{"compound": "Cl-modified H-Si(111) (originally one H on each top Si, 7.8 Cl/nm² in place of H)", "system": "recoil ejection of SiCl from the surface, SiCl recoiling as a unit along the outward normal, bound to the surface by 3 Si–Si bonds, its Si initially 2.06 Å below the uppermost atom, 1.15 nm² supercell at 0 K", "method": "DFT-r2SCAN", "remark": "Bader's method divides the host's own bonds unreliably", "Bader charge on the kicked Si atom before the kick [e]": 0.70, "pre-recoil average Bader net charge of the silicon atoms bonded to it [e]": 0.05}